First-principles data

Task: estimate the DD-r2SCAN + one-dimensional multiphonon theory with HSE06 coupling result for substitutional selenium on the oxygen site in IGZO (No. 10) (ordered-cation model, O site with local environment Ga×2, Zn×2, mean 2.03 Å, N↑ − N↓ equivalent to 0 μB at q = +2 and 1 μB at q = +1) (remark: one charge is never the lowest (negative U); one vibration describes it poorly; from an extrapolated curve; other routes probably dominate; such values missed their lab check badly, and real capture can be far faster).
Answer: electron capture cross-section σn at 300 K via direct multiphonon emission, defect charge q = +2 before capture 2.3e-14 cm²

Task: estimate the HISS + one-dimensional multiphonon theory with HSE06 coupling result for substitutional chromium on the hafnium site in monoclinic hafnia (μ_tot(q = 0) = 2 μB, μ_tot(q = -1) = 3 μB) (remark: the host also self-traps holes; other routes probably dominate; such values missed their lab check badly, and real capture can be far faster).
Answer: σp (direct multiphonon, 300 K, q = -1) 1.3e-15 cm²

Q: What does DD-r2SCAN + one-dimensional multiphonon theory with HSE06 coupling give for substitutional oxygen on the phosphorus site in 3C-gallium(III) phosphide (μ_tot(q = 0) = 1 μB, μ_tot(q = -1) = 0 μB) (remark: one vibration describes it poorly; from an extrapolated curve; other routes probably dominate; such values missed their lab check badly, and real capture can be far faster)?
A: The σp (direct multiphonon, 300 K, q = -1) is 3.2e-16 cm².

Task: estimate the DD-r2SCAN + one-dimensional multiphonon theory with HSE06 coupling result for a boron–hydrogen defect pair (B_Si–H_i) in β-silicon nitride (No. 176) (N↑ − N↓ equivalent to 1 μB at q = -1 and 0 μB at q = -2, higher-lying local minimum at q = -1) (remark: it has rearranged away from the named sites; one charge is never the lowest (negative U); the pair isn't bound at some charges; from an extrapolated curve; other routes probably dominate; such values missed their lab check badly, and real capture can be far faster).
Answer: σp (direct multiphonon, 300 K, q = -2) 1.9e-18 cm²

Q: What does r2SCAN + one-dimensional multiphonon theory with HSE06 coupling give for a fluorine–vacancy defect pair (F_C–v_Si) in 4H-silicon carbide (hk pair with h on the C sublattice and k on the Si sublattice, net magnetic moment 1 μB when the charge is 0 and 0 μB when it is -1) (remark: such values missed their lab check badly, and real capture can be far faster)?
A: The electron capture cross-section σn at 300 K via direct multiphonon emission, defect charge q = 0 before capture is 1.2e-18 cm².

Task: estimate the r2SCAN + one-dimensional multiphonon theory with HSE06 coupling result for the copper interstitial in quartz (silicon dioxide) (No. 154) (μ_tot(q = +1) = 0 μB, μ_tot(q = 0) = 1 μB) (remark: one charge is never the lowest (negative U); one vibration describes it poorly; from an extrapolated curve; near or past the s-wave limit, so it only shows fast capture; such values missed their lab check badly, and real capture can be far faster).
Answer: electron capture cross-section σn at 300 K via direct multiphonon emission, defect charge q = +1 before capture 2.2e-12 cm²

Task: estimate the HSE06 + one-dimensional multiphonon theory result for S on Si's site next to Sn on Si's site in diamond cubic Si (Fd-3m) (net spin 1 μB at charge +1 and 0 μB at charge 0) (remark: from an extrapolated curve; other routes probably dominate; such values missed their lab check badly, and real capture can be far faster).
Answer: electron capture cross-section σn at 300 K via direct multiphonon emission, defect charge q = +1 before capture 3.1e-16 cm², electron capture cross-section σn at 150 K via direct multiphonon emission, defect charge q = +1 before capture 2.2e-16 cm², electron capture cross-section σn at 450 K via direct multiphonon emission, defect charge q = +1 before capture 5.1e-16 cm², electron capture coefficient Cn at 300 K by direct multiphonon capture, initial charge state +1 6.4e-09 cm³/s and local Arrhenius activation energy of the electron-capture cross-section σn at about 300 K, trap charge +1 before capture 0.03 eV

Task: estimate the DD-r2SCAN + one-dimensional multiphonon theory with HSE06 coupling result for substitutional sulfur on the oxygen site in monoclinic zirconium dioxide (No. 14) (O site, CN = 3 (Zr), d_avg = 2.09 Å, M = 0 μB (q = +4), 1 μB (q = +3)) (remark: it has rearranged away from the named sites; one charge is never the lowest (negative U); a lower electronic state was found; one vibration describes it poorly; the carrier moves to other atoms on the way, and a lower barrier may exist; other routes probably dominate; depends on where the coupling is taken; such values missed their lab check badly, and real capture can be far faster).
Answer: electron capture cross-section σn at 300 K via direct multiphonon emission, defect charge q = +4 before capture 4.9e-20 cm²

Q: What does HSE06 + one-dimensional multiphonon theory give for substitutional chromium on the gallium site in wurtzite gallium(III) nitride (No. 186) (μ_tot(q = +1) = 2 μB, μ_tot(q = 0) = 3 μB) (remark: such values missed their lab check badly, and real capture can be far faster)?
A: The σp (direct multiphonon, 300 K, q = 0) is 6.4e-20 cm², the σp (direct multiphonon, 150 K, q = 0) is 3.2e-20 cm², the σp (direct multiphonon, 450 K, q = 0) is 2.1e-19 cm², the direct multiphonon hole capture coefficient at 300 K for the defect in charge state 0 is 6.4e-13 cm³/s and the activation energy of the hole capture cross section near 300 K for charge state 0 is 0.06 eV.

Task: estimate the HISS + one-dimensional multiphonon theory with HSE06 coupling result for the cobalt interstitial in zinc blende SiGe (ordered compound, not a random alloy, M_tot(q = +1) = 2 μB, M_tot(q = 0) = 3 μB) (remark: other routes probably dominate; such values missed their lab check badly, and real capture can be far faster).
Answer: electron capture cross-section σn at 300 K via direct multiphonon emission, defect charge q = +1 before capture 1.2e-14 cm²

Task: estimate the HSE06 + one-dimensional multiphonon theory result for a vacancy–hydrogen defect pair (v_Ge–H_i) in diamond-cubic germanium (μ_tot(q = 0) = 1 μB, μ_tot(q = -1) = 0 μB) (remark: the spin is unsure; from an extrapolated curve; near or past the s-wave limit, so it only shows fast capture; such values missed their lab check badly, and real capture can be far faster).
Answer: σp (direct multiphonon, 300 K, q = -1) 3.3e-13 cm², σp (direct multiphonon, 150 K, q = -1) 3e-13 cm², σp (direct multiphonon, 450 K, q = -1) 3e-13 cm², direct multiphonon hole capture coefficient at 300 K for the defect in charge state -1 6.3e-06 cm³/s and activation energy of the hole capture cross section near 300 K for charge state -1 0.00 eV

Task: estimate the HISS + one-dimensional multiphonon theory with HSE06 coupling result for Al on Si's site in Si2N2O (Cmc21) (net spin 1 μB at charge 0 and 0 μB at charge -1) (remark: the carrier changes its orbital on the way; from an extrapolated curve; near or past the s-wave limit, so it only shows fast capture; such values missed their lab check badly, and real capture can be far faster).
Answer: σp (direct multiphonon, 300 K, q = -1) 3.6e-12 cm²

Task: estimate the r2SCAN + one-dimensional multiphonon theory with HSE06 coupling result for a vacancy of O next to a vacancy of O in beta-Ga2O3 (C2/m) (on the O site with 3 Ga neighbours at a mean 1.91 Å and the O site with 4 Ga neighbours at a mean 2.01 Å, net spin 1 μB at charge +3 and 0 μB at charge +2, in a metastable form at charge +2) (remark: one charge is never the lowest (negative U); the pair isn't bound at some charges; other routes probably dominate; such values missed their lab check badly, and real capture can be far faster).
Answer: electron capture cross-section σn at 300 K via direct multiphonon emission, defect charge q = +3 before capture 2.9e-15 cm²

Q: What does HSE06 + one-dimensional multiphonon theory give for the ruthenium interstitial in corundum (aluminum oxide) (N↑ − N↓ equivalent to 1 μB at q = +3 and 0 μB at q = +2, higher-lying local minimum at q = +2) (remark: from an extrapolated curve; the repulsion is overstated; such values missed their lab check badly, and real capture can be far faster)?
A: The σp (direct multiphonon, 300 K, q = +2) is 7.3e-24 cm², the σp (direct multiphonon, 450 K, q = +2) is 6.7e-23 cm², the direct multiphonon hole capture coefficient at 300 K for the defect in charge state +2 is 5.8e-17 cm³/s and the activation energy of the hole capture cross section near 300 K for charge state +2 is 0.14 eV.